Computed values

Formula & Symmetry & System & Functional & Result \\
\hline
trigonal Cd2 Hg1 Mg3 S6 & #156 & - & r²SCAN+rVV10 & mean electron mass 0.22 electron masses \\
tetragonal Ag1 Cs1 O2 Rb4 Te1 & #123 & - & PBEsol & elastic Debye temperature 156.6 K \\
tetragonal Nb1 Sn1 Ta1 & #107 & - & SOGGA & density of states within about 0.2 eV of the Fermi level 0.480 states/eV per atom; mean Fermi velocity 4.658 10⁵ m/s \\
CdPbF6 & R-3 & +1.5% biaxial strain in the (0001) plane & r2SCAN & lattice constant a 5.391 Å; lattice constant c 15.16 Å; density 5.662 g/cm³; mean distance to the nearest neighbour 2.095 Å; shortest distance from F to its first shell of neighbours 2.077 Å; longest distance from F to its first shell of neighbours 2.222 Å \\